CuFeO₃ in R3̄
functional: spin-polarised G₀W₀@r2SCAN (with PBEsol+U's spin-orbit coupling added)
CBM exchange splitting Δ_ex (G₀W₀/r²SCAN + SOC): 0.69 eV
E_g (r²SCAN+G₀W₀+SOC): 0.87 eV
E(lowest empty d) − E_CBM (G₀W₀/r²SCAN + SOC): 0.00 eV

TaMn in Pm3̄m
functional: PBEsol+DMFT at 600 K with a fixed double counting, paramagnetic
DMFT gap in the paramagnetic phase: 0.0 eV
DMFT mass enhancement 1/Z: 1.17
DMFT Sommerfeld coefficient C_el/T per formula unit: 1.3 mJ/(mol K²)
largest instantaneous local magnetic moment along one axis from DMFT: 1.75 Bohr magnetons
DMFT long-time local moment along one axis in the paramagnetic state, maximum over sites: 0.06 Bohr magnetons

Ti₃GaN in Cmcm
functional: PBEsol+DMFT at 600 K with a fixed double counting, paramagnetic
DMFT gap in the paramagnetic phase: 0.0 eV
DMFT mass enhancement 1/Z: 1.19
DMFT Sommerfeld coefficient C_el/T per formula unit: 8.6 mJ/(mol K²)
largest instantaneous local magnetic moment along one axis from DMFT: 1.58 Bohr magnetons
DMFT long-time local moment along one axis in the paramagnetic state, maximum over sites: 0.12 Bohr magnetons

V2O5 in C2/m
functional: r2SCAN meta-GGA
ε_∞: 5.29
lab value: V2O5 (Pmmn): electronic permittivity 4

HfSn₂ in P6₂22
functional: r2SCAN meta-GGA
bulk modulus B_0: 102 GPa

CsS3Br2 in P-1
functional: r2SCAN+rVV10
bulk modulus B_0: 10 GPa

NiAs-type iron monoantimonide, double counting: fixed, kelvin: 600
functional: r2SCAN+DMFT at 600 K with a fixed double counting
share of the density of states projected onto magnetic ions at the poorer gap edge in dynamical mean-field theory (0 if there is no gap or a wide band sets it): 0.00 %

Cu₃Al in Pmmn, (1 2 1)-oriented surface
functional: r2SCAN meta-GGA
workfunction: 4.77 eV

MgCl₆ in P1̄
functional: r2SCAN meta-GGA
bulk modulus B_0: 13 GPa

InAlO₃ in P6₃/mmc
functional: derived from VASP (r2SCAN) and from the RPA on formation and cohesion (on r2SCAN's orbitals)
ΔE_f(RPA) − ΔE_f(DFT): -0.053 eV atom⁻¹

half-Heusler ZrIrAs in F4̄3m, (1 1 0)-oriented surface
functional: r2SCAN meta-GGA
workfunction: 3.83 eV

Ti₃O in P3̄1c
functional: the RPA on the bulk modulus (on r2SCAN's orbitals)
RPA bulk modulus: 161 GPa